G0W0 with spin-orbit coupling predicts that CaAgAsO4 [Pnma] has a calculated energy gap of 4.09 eV.
an optimally tuned hybrid with spin-orbit coupling predicts that La3AgSiS7 [P63] has a calculated energy gap of 3.15 eV.
r²SCANh predicts that triclinic Ta16Li15NaO48 [#2] has a calculated energy gap of 4.71 eV.
DFT-r2SCAN predicts that orthorhombic V3GeN [#38] (spin polarisation off) has a calculated energy gap of 0.00 eV.
DFT-HSE06 predicts that Rh3InSnSe2 [R-3m] has a calculated energy gap of 0.00 eV.
DFT-HSE06 predicts that Zn2GeSiAs4 [I-4] has a calculated energy gap of 1.41 eV.
DFT-HSE06 gives orthorhombic InYSe3 [#36] a calculated energy gap of 2.25 eV.
r²SCAN+rVV10 predicts that hexagonal InSc2Te [#194] has a calculated energy gap of 0.00 eV.
r²SCAN+U predicts that Ba2Co(PO4)2 [P21/c] has a calculated energy gap of 3.77 eV.
DFT-PBEsol predicts that rhombohedral NbZrC2 [#166] has a calculated energy gap of 0.00 eV.
DFT-HSE06 predicts that triclinic VAl7Si8O28 [#1] has a calculated energy gap of 3.72 eV.
DFT-HSE06 predicts that orthorhombic TiGdSbO6 [#33] has a calculated energy gap of 4.50 eV.